First-principles data

| compound | case | functional | remark | initial-state oxygen 1s core-electron binding energy minus its mean value in the film without defects [eV] | initial-state O 1s core-level binding energy shift relative to the same atom in the defect-free structure [eV] |
|---|---|---|---|---|---|
| InGaZnO4 with an amorphous structure | O atom (bonded to 1 In, 1 Ga and 1 Zn; 3.54 Å from the defect) at an O vacancy holding two H (charge +2; as one H on metal and a hydroxyl; the missing O was bonded to 2 Ga and 1 Zn; nearest metals Ga at 2.0 Å, Zn at 2.1 Å, Ga at 2.5 Å, Ga at 3.1 Å and In at 3.4 Å) | r²SCAN | not checked against measurements; a learned potential made the glass; without the cell's charged background, about 0.2 eV higher per unit of positive charge; with the core hole its sign may differ | -0.01 | 0.17 |